Ga2NP [P3m1] / PBE+D3(BJ) / density of states within about 0.2 eV of the Fermi level: 0.081 states/eV per atom
CuS [P42/mmc], +3% biaxial strain in the (001) plane, other dimensions held / DFT (PBEsol) / density of states within about 0.2 eV of the Fermi level: 0.397 states/eV per atom / mean Fermi velocity: 6.190 10⁵ m/s / energy relative to the unstrained cell: 12.90 meV/atom
Pd2In2Bi [P3m1] / LDA (VWN) / density of states within about 0.2 eV of the Fermi level: 0.458 states/eV per atom
NbAl3 [Cmmm] / DFT (LDA) / density of states within about 0.2 eV of the Fermi level: 0.518 states/eV per atom / mean Fermi velocity: 5.201 10⁵ m/s
Ta6GeSi [Pm-3], +1% (001) biaxial strain / DFT (PBEsol) / density of states within about 0.2 eV of the Fermi level: 1.044 states/eV per atom / energy relative to the unstrained cell: 3.885 meV/atom / mean in-plane stress, positive in tension: 3.800 GPa
NaCuF2 [P4/mmm] / r2SCAN+D3(BJ) (remark: doubtful) / density of states within about 0.2 eV of the Fermi level: 0.151 states/eV per atom
Nb3Zr2N5 [R-3m] / DFT (LDA) / density of states within about 0.2 eV of the Fermi level: 0.402 states/eV per atom
BaSnNb2O6 [P4/mmm], -2% biaxial strain in the (001) plane / DFT (PBEsol) / density of states within about 0.2 eV of the Fermi level: 0.303 states/eV per atom / mean in-plane stress, positive in tension: -9.008 GPa
B2 MgAg, at 4 GPa / vdW-DF-C09 / density of states within about 0.2 eV of the Fermi level: 0.264 states/eV per atom / mean Fermi velocity: 13.54 10⁵ m/s
B2 TiRu [Pm-3m], +1.6% (110) biaxial strain / DFT (PBEsol) / density of states within about 0.2 eV of the Fermi level: 0.269 states/eV per atom / mean Fermi velocity: 6.467 10⁵ m/s / energy relative to the unstrained cell: 8.129 meV/atom / mean in-plane stress, positive in tension: 5.644 GPa
AlNbCo6 [P4/mmm] / DFT (r2SCAN) / density of states within about 0.2 eV of the Fermi level: 0.792 states/eV per atom / spin polarisation near the Fermi level: -83.25 % / largest spin moment on one atom: 1.544 μB
TaMoCo6 [P4/mmm] / DFT (LDA) / density of states within about 0.2 eV of the Fermi level: 1.046 states/eV per atom / largest spin moment on one atom: 0.001 μB